Computed values

Formula  Symmetry  System  Method  Remark  net spin moment [μB per atom]
(0001) D019 Co3Pt surface  -  t_film = 6.1 Å  HSEsol  -  1.67
MoMn2Al  -  (110) thin film, thickness ~8 Å, Ga replacing the outermost Al atoms  GGA-PBEsol  -  0.52
La3Fe2B2N3  I4/mmm  -  PBEsol+SOC  -  0.27
ErV2Ga4  I4/mmm  -  vdW-DF2  -  0.40
(1 1 0) ScHfRhCo surface  F-43m  t_film = 8.9 Å  r²SCAN  -  0.16
HfSi2 (hafnium disilicide)  -  (0001) thin film, thickness ~11 Å, V replacing the outermost Hf atoms  HSE  -  0.25
(1 1 0) HfCrRuAl surface  F-43m  t_film = 11.0 Å  GGA-PBEsol  -  0.74
BaSr8Ca4  -  (100) thin film, thickness: approx. 7 Å, indexing: ordered cell, substitution: Eu for outermost Ca  HISS  -  1.26
(11-20) CoCu surface  R-3m  t_film = 6.2 Å  HSE  -  0.99
(1 0 0) UFe2CSi surface  Cmcm  t_film = 7.3 Å  r²SCAN  doubtful: the cells may be in different spin or electronic states, so their differences needn't come from the stated change  0.38
(11-20) CeGa2 surface  P6/mmm  t_film = 8.4 Å  GGA-PBEsol  -  0.25
BaCuCoF6  C2  (100) surface, 5.6 Å film  GGA-PBEsol  -  0.44
Hf3Ir3Co3AlIn2  Imm2  -  HSE  -  0.25
(1 1 0) Mg3Sc4Rh surface  P4/mmm  t_film = 11.5 Å  GGA-PBEsol  doubtful  0.02
(11-20) Rh3Co4 surface  R3m  t_film = 3.9 Å  r²SCAN  -  1.69
(0 1 0) Nb2VSe4 surface  C2/m  t_film = 6.9 Å  r²SCAN  not the ground state  0.43